{"formula": "lithium holmium copper oxide (Li7Ho8CuO16)", "sg": "Pm, monoclinic", "xc": "r2SCAN", "remark": "4f levels left out", "calculated band gap [eV]": 3.55}
{"formula": "ScIrS3", "sg": "R-3", "xc": "r2SCAN", "calculated band gap [eV]": 0.90}
{"formula": "BaGe4O9", "sg": "C2", "xc": "HSE06", "calculated band gap [eV]": 4.87}
{"formula": "Mg8MoCd7Sn16As32", "sg": "P-4, tetragonal", "xc": "HSE06", "calculated band gap [eV]": 0.50}
{"formula": "AgCuBeSiTe4", "sg": "I-4, tetragonal", "xc": "HSE06", "calculated band gap [eV]": 0.82}
{"formula": "PbHg3In2Te8", "sg": "P-4", "xc": "HSE06", "remark": "without spin-orbit coupling", "calculated band gap [eV]": 0.24}
{"formula": "sodium barium hydride (NaBaH3)", "sg": "Pnma, orthorhombic", "xc": "HSE06", "calculated band gap [eV]": 3.55}
{"formula": "mercury fluoride (HgF2)", "sg": "P42/mnm, tetragonal", "xc": "HSE06", "calculated band gap [eV]": 2.71}
{"formula": "scandium iridium oxide (Sc2IrO6)", "sg": "P42/mnm, tetragonal", "xc": "HSE06", "calculated band gap [eV]": 1.52}
{"formula": "Cs4Li4Cu2Ga2Se5S3", "sg": "C2, monoclinic", "xc": "HSEsol", "calculated band gap [eV]": 2.76}
{"formula": "zinc beryllium selenide (ZnBeSe2)", "sg": "Pm, monoclinic", "xc": "HSE06", "calculated band gap [eV]": 3.15}
{"formula": "potassium sodium ruthenium oxide (K3NaRu2O8)", "sg": "C2/c, monoclinic", "xc": "HSE06", "calculated band gap [eV]": 2.59}